Computed values

r2SCAN + one-dimensional multiphonon theory with HSE06 coupling gives the indium–lutetium complex (In_Hf–Lu_Hf) in monoclinic hafnia (total spin moment of 0 μB in the 0 charge state and 1 μB in the -1 charge state) (remark: one charge is never the lowest (negative U); one vibration describes it poorly; the host also self-traps holes; from an extrapolated curve; other routes probably dominate; such values missed their lab check badly, and real capture can be far faster) a direct multiphonon hole capture cross-section at 300 K, charge state -1 of 3.1e-22 cm².
HSE06 + one-dimensional multiphonon theory gives Sc on Ga's site next to interstitial N in wurtzite GaN [P63mc] (net spin 1 μB at charge +2 and 2 μB at charge +1) (remark: the carrier changes its orbital on the way; from an extrapolated curve; such values missed their lab check badly, and real capture can be far faster) a direct multiphonon hole capture cross-section at 300 K, charge state +1 of 7.6e-18 cm², a direct multiphonon hole capture cross-section at 150 K, charge state +1 of 4.7e-19 cm², a direct multiphonon hole capture cross-section at 450 K, charge state +1 of 3.8e-17 cm², a C_p (300 K, direct multiphonon capture, defect charge q = +1 before capture) of 7.7e-11 cm³/s and an E_a(σ_p) near 300 K, q = +1 before capture of 0.11 eV.